Task: estimate the scalar-relativistic ωB97M-V result for an isolated pair of neutral Ti and Cd atoms (lowest electronic state found, relative to the separate atoms) (remark: not checked against measurements).
Answer: interaction energy ΔE<sub>int</sub> at 1.3 Å 42.38 eV, interaction energy ΔE<sub>int</sub> at 1.4 Å 29.25 eV, interaction energy ΔE<sub>int</sub> at 1.5 Å 20.50 eV, interaction energy ΔE<sub>int</sub> at 1.6 Å 14.30 eV, interaction energy ΔE<sub>int</sub> at 1.8 Å 7.048 eV and interaction energy ΔE<sub>int</sub> at 2 Å 3.480 eV

Q: What does scalar-relativistic LDA give for a free pair of neutral sodium and cobalt atoms (state: lowest found, energy reference: free atoms) (remark: not checked against measurements)?
A: The interaction energy ΔE<sub>int</sub> at 0.45 Å is 794.4 eV, the interaction energy ΔE<sub>int</sub> at 0.5 Å is 575.2 eV, the interaction energy ΔE<sub>int</sub> at 0.6 Å is 323.5 eV, the interaction energy ΔE<sub>int</sub> at 0.7 Å is 195.7 eV, the interaction energy ΔE<sub>int</sub> at 0.8 Å is 121.8 eV and the interaction energy ΔE<sub>int</sub> at 0.9 Å is 74.75 eV.

Task: estimate the scalar-relativistic r²SCAN result for a free pair of neutral phosphorus and barium atoms (state: lowest found, energy reference: free atoms) (remark: not checked against measurements).
Answer: interaction energy ΔE<sub>int</sub> at 0.6 Å 880.6 eV, interaction energy ΔE<sub>int</sub> at 0.7 Å 531.8 eV, interaction energy ΔE<sub>int</sub> at 0.8 Å 339.3 eV, interaction energy ΔE<sub>int</sub> at 0.9 Å 229.9 eV, interaction energy ΔE<sub>int</sub> at 1 Å 160.5 eV and interaction energy ΔE<sub>int</sub> at 1.1 Å 110.7 eV

Task: estimate the scalar-relativistic MP2 result for a free pair of neutral boron and zinc atoms (state: lowest found, energy reference: free atoms) (remark: not checked against measurements).
Answer: interaction energy ΔE<sub>int</sub> at 0.35 Å 853.0 eV, interaction energy ΔE<sub>int</sub> at 0.4 Å 617.3 eV, interaction energy ΔE<sub>int</sub> at 0.45 Å 453.3 eV, interaction energy ΔE<sub>int</sub> at 0.5 Å 333.3 eV, interaction energy ΔE<sub>int</sub> at 0.6 Å 180.6 eV and interaction energy ΔE<sub>int</sub> at 0.7 Å 102.7 eV

Q: What does scalar-relativistic LDA give for a free pair of neutral zinc and technetium atoms (state: lowest found, energy reference: free atoms) (remark: not checked against measurements)?
A: The interaction energy ΔE<sub>int</sub> at 0.7 Å is 579.9 eV, the interaction energy ΔE<sub>int</sub> at 0.8 Å is 339.0 eV, the interaction energy ΔE<sub>int</sub> at 0.9 Å is 207.6 eV, the interaction energy ΔE<sub>int</sub> at 1 Å is 130.1 eV, the interaction energy ΔE<sub>int</sub> at 1.1 Å is 82.37 eV and the interaction energy ΔE<sub>int</sub> at 1.2 Å is 52.46 eV.

Task: estimate the scalar-relativistic PBE0 result for an isolated pair of neutral Si and Au atoms (lowest electronic state found, relative to the separate atoms) (remark: not checked against measurements).
Answer: interaction energy ΔE<sub>int</sub> at 1.2 Å 48.85 eV, interaction energy ΔE<sub>int</sub> at 1.3 Å 29.96 eV, interaction energy ΔE<sub>int</sub> at 1.4 Å 17.88 eV, interaction energy ΔE<sub>int</sub> at 1.5 Å 10.05 eV, interaction energy ΔE<sub>int</sub> at 1.6 Å 4.956 eV and interaction energy ΔE<sub>int</sub> at 1.8 Å -0.436 eV

Task: estimate the scalar-relativistic MP2 result for a free pair of neutral argon and cadmium atoms (state: lowest found, energy reference: free atoms) (remark: not checked against measurements).
Answer: interaction energy ΔE<sub>int</sub> at 0.3 Å 6070.8 eV, interaction energy ΔE<sub>int</sub> at 0.35 Å 4145.4 eV, interaction energy ΔE<sub>int</sub> at 0.4 Å 2899.7 eV, interaction energy ΔE<sub>int</sub> at 0.5 Å 1560.7 eV, interaction energy ΔE<sub>int</sub> at 0.6 Å 918.4 eV and interaction energy ΔE<sub>int</sub> at 0.7 Å 545.0 eV

Q: What does scalar-relativistic LDA give for a free pair of neutral argon and arsenic atoms (state: lowest found, energy reference: free atoms) (remark: not checked against measurements)?
A: The interaction energy ΔE<sub>int</sub> at 3 Å is 0.039 eV, the interaction energy ΔE<sub>int</sub> at 3.25 Å is -0.027 eV and the interaction energy ΔE<sub>int</sub> at 3.5 Å is -0.044 eV.

Q: What does scalar-relativistic MP2 give for an isolated pair of neutral Ne and K atoms (lowest electronic state found, relative to the separate atoms) (remark: not checked against measurements)?
A: The interaction energy ΔE<sub>int</sub> at 2.6 Å is 0.160 eV, the interaction energy ΔE<sub>int</sub> at 2.8 Å is 0.106 eV and the interaction energy ΔE<sub>int</sub> at 3 Å is 0.077 eV.

Task: estimate the scalar-relativistic r²SCAN result for a free pair of neutral zirconium and thallium atoms (state: lowest found, energy reference: free atoms) (remark: not checked against measurements).
Answer: interaction energy ΔE<sub>int</sub> at 0.8 Å 725.0 eV, interaction energy ΔE<sub>int</sub> at 0.9 Å 443.8 eV and interaction energy ΔE<sub>int</sub> at 1 Å 279.4 eV

Task: estimate the scalar-relativistic r²SCAN result for a free pair of neutral palladium and bismuth atoms (state: lowest found, energy reference: free atoms) (remark: not checked against measurements).
Answer: interaction energy ΔE<sub>int</sub> at 0.4 Å 8449.3 eV, interaction energy ΔE<sub>int</sub> at 0.45 Å 5911.3 eV, interaction energy ΔE<sub>int</sub> at 0.5 Å 4276.3 eV, interaction energy ΔE<sub>int</sub> at 0.6 Å 2402.0 eV, interaction energy ΔE<sub>int</sub> at 0.7 Å 1394.5 eV and interaction energy ΔE<sub>int</sub> at 0.8 Å 829.1 eV

Q: What does scalar-relativistic ωB97M-V give for an isolated pair of neutral N and Al atoms (lowest electronic state found, relative to the separate atoms) (remark: not checked against measurements)?
A: The interaction energy ΔE<sub>int</sub> at 0.7 Å is 88.73 eV, the interaction energy ΔE<sub>int</sub> at 0.8 Å is 57.07 eV, the interaction energy ΔE<sub>int</sub> at 0.9 Å is 37.01 eV, the interaction energy ΔE<sub>int</sub> at 1 Å is 23.02 eV, the interaction energy ΔE<sub>int</sub> at 1.1 Å is 13.21 eV and the interaction energy ΔE<sub>int</sub> at 1.2 Å is 6.593 eV.

Q: What does scalar-relativistic CCSD(T) give for a free pair of neutral carbon and lanthanum atoms (state: lowest found, energy reference: free atoms) (remark: not checked against measurements)?
A: The interaction energy ΔE<sub>int</sub> at 1.2 Å is 19.05 eV, the interaction energy ΔE<sub>int</sub> at 1.3 Å is 9.481 eV, the interaction energy ΔE<sub>int</sub> at 1.4 Å is 3.583 eV, the interaction energy ΔE<sub>int</sub> at 1.5 Å is -0.024 eV and the interaction energy ΔE<sub>int</sub> at 1.6 Å is -2.189 eV.

Task: estimate the scalar-relativistic ωB97M-V result for a free pair of neutral manganese and cobalt atoms (state: lowest found, energy reference: free atoms) (remark: not checked against measurements).
Answer: interaction energy ΔE<sub>int</sub> at 0.25 Å 7364.6 eV, interaction energy ΔE<sub>int</sub> at 0.3 Å 4735.5 eV, interaction energy ΔE<sub>int</sub> at 0.35 Å 3216.2 eV, interaction energy ΔE<sub>int</sub> at 0.4 Å 2282.8 eV, interaction energy ΔE<sub>int</sub> at 0.45 Å 1599.4 eV and interaction energy ΔE<sub>int</sub> at 0.5 Å 1112.2 eV

Task: estimate the scalar-relativistic Hartree-Fock result for a free pair of neutral neon and titanium atoms (state: lowest found, energy reference: free atoms) (remark: not checked against measurements).
Answer: interaction energy ΔE<sub>int</sub> at 0.9 Å 71.23 eV, interaction energy ΔE<sub>int</sub> at 1 Å 48.97 eV, interaction energy ΔE<sub>int</sub> at 1.1 Å 33.24 eV, interaction energy ΔE<sub>int</sub> at 1.2 Å 22.18 eV, interaction energy ΔE<sub>int</sub> at 1.3 Å 14.72 eV and interaction energy ΔE<sub>int</sub> at 1.4 Å 9.670 eV

Q: What does scalar-relativistic LDA give for an isolated pair of neutral Sr and Tc atoms (lowest electronic state found, relative to the separate atoms) (remark: not checked against measurements)?
A: The interaction energy ΔE<sub>int</sub> at 2.2 Å is -1.753 eV and the interaction energy ΔE<sub>int</sub> at 2.4 Å is -1.923 eV.